Calculated properties

## LiH5TeO6 [P1]
DFT (PBE) results
energy of formation: -1.10 eV/atom

## CrCoSm2O6 [P21/c]
DFT (r2SCAN) results
volume: 11.0 Å³/atom

## W4VS8Cl2 [P3m1]
r²SCAN+rVV10 results
largest atomic moment: 2.27 μB
magnetisation: 0.00 T
lead of parallel spins over the best other order: -298 meV per magnetic atom

## Mn3KO4 [I-4]
r²SCAN+U results
largest atomic moment: 4.02 μB
magnetisation: 0.43 T
lead of parallel spins over the best other order: -69 meV per magnetic atom

## BiBaK [P-62m]
DFT (r2SCAN) results
volume: 42.9 Å³/atom

## Sr13Ni8O16(PO4)8 [C2/m]
r²SCAN+U results
volume: 12.7 Å³/atom

## Sr2InAl3 [P63/mmc]
DFT (PBE) results
volume: 25.3 Å³/atom

## Al3Ni2Mn [P-3m1]
DFT (r2SCAN) results
net moment: 0.00 μB/atom

## Sr3Cr2W2O12 [R3m]
DFT (r2SCAN) results
largest atomic moment: 2.26 μB
magnetisation: 0.00 T
lead of parallel spins over the best other order: -54 meV per magnetic atom

## CdMg2P2 [P-4m2]
BEEF-vdW results
net moment: 0.00 μB/atom

## ordered K0.5Li0.5BeH3 [I4/mmm]
DFT (r2SCAN) results
volume: 11.1 Å³/atom

## La2Ni2O5 [Pbam]
DFT (r2SCAN) results
net moment: 0.00 μB/atom

## GaBa3S4Cl [Pnma]
DD-r²SCANH with spin-orbit coupling results
calculated band gap: 4.95 eV

## IrCoTi2 [Fm-3m]
DFT (r2SCAN) results
density: 10.12 g/cm³
energy above competing phases: -56 meV/atom
cohesive energy: 6.04 eV/atom
states at Fermi level: 0.58 per eV per atom

## Cu2SrS2 [P-3m1]
r²SCAN+rVV10 results
energy of formation: -1.09 eV/atom

## LuAlO3 (LuAP) [R-3c]
DFT (r2SCAN) results
volume: 9.9 Å³/atom

## K3LiBe2F8 [P-3m1]
DFT (r2SCAN) results
volume: 12.8 Å³/atom

## VTiSb [I4/mmm]
DFT (PBE) results
density: 6.80 g/cm³
cohesive energy: 4.79 eV/atom
states at Fermi level: 0.63 per eV per atom

## Fe2SiO4F [C2/c]
r²SCAN+U results
density: 3.92 g/cm³
energy above competing phases: 56 meV/atom

## ZnNi2Ce2 [Immm]
DFT (r2SCAN) results
net moment: 0.00 μB/atom

## SnCrMo3V5 [Cm]
DFT (PBE) results
shear modulus: 73 GPa
Young's modulus: 195 GPa

## Cs2LiGaF6 [P-3m1]
r²SCAN+rVV10 results
bulk modulus: 33 GPa

## LiScO2 (lithium scandate) [I41/amd]
diffusion Monte Carlo on cohesion (with LDA's fixed nodes) results
cohesive energy by diffusion Monte Carlo: 6.03 eV per atom

## NiO2 [Pa-3]
r²SCAN+rVV10 results
energy of formation: -0.79 eV/atom